Computed values

We ran r2SCAN+SOC on Ag<sub>2</sub>GeO<sub>4</sub>Sr (I222, No. 23) and found that its hole-band spin splitting is 0.00 meV and its energy separation of the spin-split conduction bands is 0.00 meV.

We ran r2SCAN+SOC on Ca<sub>4</sub>I<sub>4</sub>Si (C2/m, No. 12) and found that its hole-band spin splitting is 0.00 meV, its α (VB spin splitting) is 0.00 eV Å, its energy separation of the spin-split conduction bands is 0.00 meV and its CB spin-splitting coefficient α is 0.00 eV Å.

When lutetium trichloride (LuCl<sub>3</sub>) (R-3, No. 148) is calculated with r2SCAN+SOC, the hole-band spin splitting is 0.00 meV, the α (VB spin splitting) is 0.00 eV Å, the energy separation of the spin-split conduction bands is 0.00 meV and the CB spin-splitting coefficient α is 0.00 eV Å.

We ran r2SCAN+SOC on GeSbP (Pm) and found that its hole-band spin splitting is 53 meV and its energy separation of the spin-split conduction bands is 10 meV.

We ran r2SCAN+SOC on Al<sub>2</sub>As<sub>2</sub>O<sub>9</sub>Rb<sub>2</sub> (P-1, No. 2) and found that its hole-band spin splitting is 0.00 meV, its α (VB spin splitting) is 0.00 eV Å, its energy separation of the spin-split conduction bands is 0.00 meV and its CB spin-splitting coefficient α is 0.00 eV Å.

We ran r2SCAN+SOC on LiAlTeSe (Cc) and found that its hole-band spin splitting is 8 meV, its α (VB spin splitting) is 0.16 eV Å and its energy separation of the spin-split conduction bands is 0.00 meV.

We ran r2SCAN+SOC on TaNbRu2Sb2 (Pm) and found that its hole-band spin splitting is 12 meV, its α (VB spin splitting) is 0.20 eV Å and its energy separation of the spin-split conduction bands is 0.00 meV.

When BaZn2(PO4)2 (R-3) is calculated with r2SCAN+SOC, the hole-band spin splitting is 0.00 meV, the α (VB spin splitting) is 0.00 eV Å, the energy separation of the spin-split conduction bands is 0.00 meV and the CB spin-splitting coefficient α is 0.00 eV Å.